Simulation summary

| Formula | Symmetry | System | measured | Theory | Remark | Result |
|---|---|---|---|---|---|---|
| CaLaCuTe₃ | No. 63 | point defect Li_{Cu}, 1 in 6 | - | DFT-HSE06 | - | computed maximum gap around the Fermi energy 1.351 eV; computed energy gap between occupied and unoccupied states 1.351 eV |
| Hf₃Zr₃FeSe₂ | No. 157 | - | - | AM05 | - | computed electronic band gap 0.0 eV |
| Ba₂MnS₃ | No. 62 | point defect V_{Mn}×, 48-atom cell | - | DFT-PBEsol | not the ground state | total spin moment ms of the cell 33 μ_B; largest local magnetic moment (spin contribution) 3.984 μ_B |
| BeZn₄S₅ | No. 160 | (11-20) surface plane, 3.7 Å film | - | GAM | doubtful: it includes the strain energy of another functional's geometry | surface energy γ 0.2 J m⁻² |
| Li2SrAg2P2 | R-3m | - | - | DFT-r2SCAN | - | formation energy from the elements -0.7 eV per atom |
| LaIrRhSnP | P4/nmm | (100) surface, 6.2 Å film | - | DFT-HSE06 | - | vacuum work function 4.0 eV |
| Tl₂MnSnCl₆ | No. 148 | - | - | HISS | not the ground state | mh* (harmonic average over directions) 0.522 mₑ; largest local magnetic moment (spin contribution) 4.595 μ_B |
| MgCd₅Hg₂Se₈ | No. 8 | - | - | DFT-HSE06 | - | me* 0.09 mₑ |
| ZrVSi₂O₇ | No. 5 | point defect Zrᵢ×, 33-atom cell | - | DFT-PBEsol | - | computed energy gap between occupied and unoccupied states 0.165 eV |
| Pu₂Ir₃Rh₃B₄ | No. 191 | point defect Zr_{Pu} (next to 6 B, 2 Pu and 12 Rh), 1 in 4 | - | DFT-PBEsol | - | a-axis length 5.412 Å; length of lattice vector c 12.24 Å; average distance from the impurity site to the 20 nearest atoms 3.094 Å; ΔV_atom/V_atom -0.636 % |
| W₂N₃ | - | point defect O_{N} (3-fold site) in a sheet, 1 in 21 | - | HISS | - | average DOS within approximately ±0.4 eV of the Fermi level 0.214 states/eV per atom |
| Sc₃Hf₃MnBi₂ | No. 189 | point defect V_{Bi}×, 27-atom cell, from the pure elements | - | PET-OMat-S (machine-learned potential) | - | defect formation enthalpy ΔHf 2.8 eV |
| Ba₂CaF₆ | No. 71 | (010) surface plane, 8.9 Å film | - | optB88-vdW | doubtful: it includes the strain energy of another functional's geometry | surface energy γ 1.6 J m⁻² |
| BaIn₄Sb₂ | No. 12 | (010) surface plane, 5.1 Å film | - | DFT-HSE06 | - | computed electronic band gap 0.0 eV |
| Ni₃C | No. 167 | point defect Re_{Ni}, 1 in 24 | - | SevenNet-0 (machine-learned potential) | - | energy of substitution 0.3 eV |
| Ta₃W₄ | No. 139 | (101) surface plane, 9.5 Å film | - | DFT-HSE06 | - | computed electronic band gap 0.0 eV |
| Pb₅CdS₃Se₃ | No. 25 | point defect Liᵢ×, 24-atom cell | - | DFT-HSE06 | - | computed maximum gap around the Fermi energy 0.693 eV; computed energy gap between occupied and unoccupied states 0.000 eV |
| Zr₂Ru₃PdSi₃ | No. 38 | (010) surface plane, 5.4 Å film | - | r2SCAN+D3(BJ) | - | average DOS within approximately ±0.2 eV of the Fermi level 0.730 states/eV per atom |
| Mn₃Ni | No. 139 | - | - | PBEsol+SOC | doubtful | average DOS within approximately ±0.2 eV of the Fermi level 1.115 states/eV per atom; largest local magnetic moment (spin contribution) 1.467 μ_B; maximum absolute m_orb over all atomic sites 0.012 μ_B |
| PtAuAgZn | No. 99 | (110) surface plane, 6.1 Å film | - | DFT-r2SCAN | - | average DOS within approximately ±0.2 eV of the Fermi level 0.399 states/eV per atom |
| SrZn₂GeSi | No. 107 | point defect V_{Si}×, 25-atom cell, from the pure elements | - | optB88-vdW | doubtful: it includes the strain energy of another functional's geometry | defect formation enthalpy ΔHf 0.8 eV |
| Mg₈Bi | No. 139 | point defect V_{Mg}× (next to 2 Bi and 10 Mg), 72-atom cell | - | DFT-r2SCAN | - | mean radial shift ⟨Δr⟩ of the defect's first neighbours (negative if inward) -0.024 Å; largest atomic shift in the host crystal 0.081 Å |
| Mo2CSi | P-6m2 | - | - | MS-B86bl | - | average DOS within approximately ±0.2 eV of the Fermi level 0.379 states/eV per atom; average Fermi velocity 4.301 10⁵ m/s |
| Ga4NP3 | Cm | - | - | DFT-r2SCAN | - | a-axis length 12.24 Å; b-axis lattice constant 3.695 Å; length of lattice vector c 12.73 Å |
| TaAu₂Cu | No. 99 | (110) surface plane, 10.1 Å film | - | DFT-PBEsol | - | vacuum work function 4.7 eV |
| Ca₂Ni₃CuGa₄ | No. 115 | point defect Ni_{Ga}× (site 3 of 3), 30-atom cell | - | DFT-r2SCAN | - | average DOS within approximately ±0.4 eV of the Fermi level 0.526 states/eV per atom |
| In₄Al₃P₄As₃ | No. 1 | point defect P_{Al}× (next to 4 P), 28-atom cell | - | DFT-HSE06 | - | computed maximum gap around the Fermi energy 0.571 eV; computed energy gap between occupied and unoccupied states 0.571 eV |
| CaMnSb₂ | No. 129 | - | CaMnSb2 (SrZnSb2 type, Pnma): density 5.43 g/cm³ (single crystal, X-ray density, X-ray diffraction) | DFT-PBEsol | not the ground state | a-axis length 4.291 Å; length of lattice vector c 10.23 Å; ρ 5.971 g cm⁻³; avg. NN distance rNN 2.884 Å; minimum interatomic distance 2.633 Å |
| Mn₃Al₄ | No. 139 | point defect Cu_{Mn} (8-fold site), 1 in 15 | - | DFT-r2SCAN | doubtful: the cells may be in different spin or electronic states, so their differences needn't come from the stated change | a-axis length 3.109 Å; length of lattice vector c 20.76 Å; average distance from the impurity site to the 8 nearest atoms 2.581 Å; ΔV_atom/V_atom -0.908 % |
| Cs2PoI6 | Fm-3m | (111) surface, 13.5 Å film | - | GAM | - | E_vac − E_CBM 4.1 eV |
| Ba₂CaS₃ | No. 71 | (001) surface plane, 13.0 Å film | - | sX-LDA | - | computed electronic band gap 2.6 eV |
| NiZrGeAs | No. 129 | point defect Pt_{Ni}, 1 in 8 | - | r2SCAN+rVV10 | - | average DOS within approximately ±0.4 eV of the Fermi level 0.478 states/eV per atom; DOS spin polarization near EF -31.04 %; largest local magnetic moment (spin contribution) 0.465 μ_B |